{"compound": "Ga2IrHf6", "space_group": "Cmcm", "method": "r2SCAN", "net spin moment [μB/atom]": 0.0}
{"compound": "Al2Cd2Hf8N5", "space_group": "P-3m1", "method": "r2SCAN", "formation enthalpy [eV per atom]": -1.2}